Computed values

Fe4CoAl2 [R-3m], (11-20) surface, slab: large | BEEF-vdW, on RPBE's structures | E_ads(H) from BEEF-vdW -0.61 eV | E_ads(N) from BEEF-vdW -0.84 eV | BEEF-vdW adsorption energy of H relative to that of N 0.23 eV
Ti7MoN8 [Fm-3m], (100) surface | BEEF-vdW, on RPBE's structures | E_ads(H) from BEEF-vdW -0.28 eV
orthorhombic Zr2Co2Pb(010) surface [Cmmm] | BEEF-vdW, on RPBE's structures | E_ads(H) from BEEF-vdW -0.83 eV
orthorhombic Zr2Be2Zn(001) surface [Cmmm], slab: large | BEEF-vdW, on RPBE's structures | E_ads(H) from BEEF-vdW -1.11 eV
orthorhombic molybdenum boron carbide(010) surface [Cmcm] | BEEF-vdW, on RPBE's structures | E_ads(H) from BEEF-vdW -0.23 eV | E_ads(N) from BEEF-vdW 0.05 eV | BEEF-vdW adsorption energy of H relative to that of N -0.28 eV
NaZnGe [P-6m2], (0001) surface, slab: large | BEEF-vdW, on RPBE's structures (remark: relaxed again to a c axis 7% longer than its try's) | E_ads(H) from BEEF-vdW 0.10 eV | BEEF-vdW-computed energy of adsorption for CO -0.29 eV | ΔΔE_ads(H − CO) from DFT with BEEF-vdW 0.39 eV
hexagonal TiMn2GaC2(0001) surface [P63/mmc] | BEEF-vdW, on RPBE's structures | E_ads(H) from BEEF-vdW -0.57 eV | E_ads(N) from BEEF-vdW -0.03 eV | BEEF-vdW adsorption energy of H relative to that of N -0.54 eV
rhombohedral Rh3Te8(10-11) surface [R-3] | BEEF-vdW, on RPBE's structures | E_ads(H) from BEEF-vdW -0.12 eV | E_ads(S) from BEEF-vdW -0.15 eV | BEEF-vdW adsorption energy of H relative to that of S 0.03 eV
orthorhombic La4ZnTe3(010) surface [Cmmm] | BEEF-vdW, on RPBE's structures | E_ads(H) from BEEF-vdW -0.65 eV | E_ads(S) from BEEF-vdW -3.03 eV | BEEF-vdW adsorption energy of H relative to that of S 2.38 eV
orthorhombic Li2Pd5Si(201) surface [Pbam] | BEEF-vdW, on RPBE's structures | E_ads(H) from BEEF-vdW -0.46 eV | E_ads(S) from BEEF-vdW -1.67 eV | BEEF-vdW adsorption energy of H relative to that of S 1.21 eV
orthorhombic Au2InGe(101) surface [Pmmn], slab: large | BEEF-vdW, on RPBE's structures | E_ads(H) from BEEF-vdW 0.02 eV
trigonal Mn5Ge(0001) surface [P-3m1], slab: large | BEEF-vdW, on RPBE's structures (remark: relaxed again to a volume 13% smaller than its try's) | E_ads(H) from BEEF-vdW -0.25 eV | BEEF-vdW-computed energy of adsorption for CH3 0.34 eV | ΔΔE_ads(H − CH3) from DFT with BEEF-vdW -0.59 eV